Simulation summary

Calculations on the hop of a single Zn impurity into an adjacent Ir vacancy in Ir (space group Fm-3m) (migration path of 2.72 Å, initial-to-final site vector (0, 0.5, 0.5) in crystal coordinates) with r²SCAN + a wind-force scattering model (remark: this method missed its lab check; its sign is often wrong in transition metals) yield an electron-wind coefficient K, the wind's effective charge times the resistivity (negative if pushed along the electron flow) (current along the jump) of 30 μΩ cm.

With ωB97M-V/C-PCM//B3LYP-D4, we obtain for the aqueous reaction CH3COOH + In(OH)2(AsH2)(H2O) → In(OH)2(OC(O)(CH3))(H2O) + AsH3 (undissociated molecules at 1 mol/L in pure water, no explicit solvent) (remark: checked against only a few measurements) a Gibbs energy of reaction at 25 °C of 17.7 kJ/mol.

Calculations on an O atom (bonded to 2 In and 1 Zn; to 2 In and 2 Zn without the defect; 2.75 Å from the defect) at interstitial H (charge +1; as a hydroxyl; nearest metals Zn at 2.3 Å, Zn at 2.4 Å, In at 2.6 Å, In at 2.6 Å and In at 2.8 Å) in amorphous InGaZnO_x (In/Ga/Zn molar ratio 3/1/2) with LAK on r²SCAN geometries (remark: such values missed their lab check; a learned potential made the glass) yield a quadrupole coupling C_Q of ¹⁷O of 3.85 MHz.

With r²SCAN with a full core hole, we obtain for an O atom (of a hydroxyl; neighbours Ga at 1.94 Å (which has 5 O), In at 2.18 Å (6 O), In at 2.54 Å (6 O); H at 1.022 Å; 1.02 Å from the defect) at interstitial H (charge +1; as a hydroxyl; nearest metals Ga at 2.4 Å, Ga at 2.5 Å, In at 2.5 Å, In at 2.6 Å and Ga at 3.1 Å) in amorphous indium gallium oxide with an atomic In:Ga ratio of 1:1 (remark: such values missed their lab check; a learned potential made the glass) a shift of the onset of the O K-edge absorption (relative to the same atom without the defect) of 1.80 eV and a shift of the centroid of the O K-edge absorption (relative to the same atom without the defect) of 1.21 eV.

With ωB97M-V/SMD//B3LYP-D4, we obtain for the third transition state in the aqueous cleavage of the Si-O bond of Si-OH at a corner of the cage Si4O6, whose other corners bear H (a cluster model of SiO2) by F⁻ (3 further explicit waters, etchant at 1 mol/L, associative path; at this point: 3 H transfers) a Si-O Wiberg bond order (bond to the leaving group) of 0.51, an intrinsic atomic orbital charge on the central Si of 1.83 e and an intrinsic atomic orbital charge on the leaving O of -0.85 e.

Calculations on an isolated neutral Ar–Fe atom pair (lowest electronic state found, unrestricted calculation) with scalar-relativistic r²SCAN yield an expectation value of S² (0.2 Å apart) of 0.00, an expectation value of S² (0.25 Å apart) of 0.00, an expectation value of S² (0.3 Å apart) of 0.00, an expectation value of S² (0.35 Å apart) of 0.00, an expectation value of S² (0.4 Å apart) of 0.00 and an expectation value of S² (0.45 Å apart) of 0.00.

Calculations on antipolar orthorhombic (Pbca) ZrO<sub>2</sub> doped with 6.25 cat.% Al, charge-compensated by oxygen vacancies on 1.56% of the O sites (coherent with the (001) plane of the polar phase at -2% biaxial strain, in its own most stable orientation, one SQS supercell (Zr<sub>30</sub>Al<sub>2</sub>O<sub>63</sub>)) with HSE06 on r²SCAN+rVV10 geometries (remark: not checked against measurements) yield an energy relative to the polar Pca21 film of -7.9 meV per formula unit.

With r²SCAN-D4/SMD//B3LYP-D4, we obtain for aqueous Hf-O scission with H<sub>2</sub>O<sub>2</sub> as the etching species (no O-O cleavage, Hf(OH)<sub>2</sub>F-OHf(OH)<sub>3</sub> cluster for HfO<sub>2</sub>) (3 extra explicit H2O, [etchant] = 1 M, incoming ligand coordinates to the metal first) (remark: this method missed its lab check; the change with temperature is unreliable; the metal has fewer neighbors than in many solids, so may react far more easily than its film; the metal may hold too few waters; ωB97M-V's barriers on metals are below measured ones; forms with a further bridge, which can be much lower, were left out) a log10 of the Eyring rate per bond in s⁻¹ (80 °C, 1 mol/L of etchant) of 5.6.

Calculations on interstitial Cu in monoclinic HfO<sub>2</sub> (space group P2<sub>1</sub>/c) (μ<sub>tot</sub>(q = 0) = 1 μB, μ<sub>tot</sub>(q = -1) = 0 μB) with HSE06 (remark: one charge is never the lowest (negative U)) yield a transition level above valence band (0/-1) of 4.72 eV and a transition level below conduction band (0/-1) of 0.99 eV.

With harmonic transition-state theory on r²SCAN+rVV10//rev-vdW-DF2, we obtain for the reaction Ti(CH3)(Cp)* → Ti(CH3)* + (Cp)* on Si-terminated C54-TiSi2(111) (remark: the same calculation in rev-vdW-DF2 missed its lab check on barriers) a log10 of the forward rate constant in s⁻¹ (200 °C) of -1.5, a log10 of the forward rate constant in s⁻¹ (300 °C) of 1.3 and a log10 of the forward rate constant in s⁻¹ (400 °C) of 3.3.

Calculations on a free-standing (001) slab of antipolar orthorhombic (Pbca) Hf<sub>0.5</sub>Zr<sub>0.5</sub>O<sub>2</sub> with 2 cation layers (hkl relative to a 10.0 Å × 5.2 Å × 5.1 Å cell, alternating Hf and Zr cation planes, unpassivated) with r²SCAN+rVV10 (remark: not checked against measurements) yield an energy of the crystal that it was cut from relative to the bulk monoclinic (P21/c) phase of 22.0 meV per cation.

Calculations on the reaction AlBr3* → Al vacancy + AlBr3(g) at a top Al atom (originally bonded to 3 F and 3 O) on fluorinated α-Al<sub>2</sub>O<sub>3</sub>(0001) with 10.2 F/nm² (1.37 nm² supercell with the surface rebuilt) with r²SCAN+rVV10 (remark: not checked against measurements; a state may be metastable; the starting site has a lower form; the surface has many rebuilt forms, and lower ones may exist) yield a desorption energy of the etch product of 4.28 eV.